DFT results

Q: What does PET-OMat-S (machine-learned potential) give for a neutral tin-on-silicon antisite (Sn_Si) (site 5 of 8) in monoclinic Ge₇Si₈Sn (space group Cm) (supercell size: 48 atoms, reference: pure elements)?
A: The ΔE_f is 0.3 eV.

Task: estimate the SevenNet-l3i5 (machine-learned potential) result for a neutral Mo-on-Cu antisite in WMoCuAl5 (space group P4/mmm) (32-atom cell, from the pure elements).
Answer: ΔE_f 0.5 eV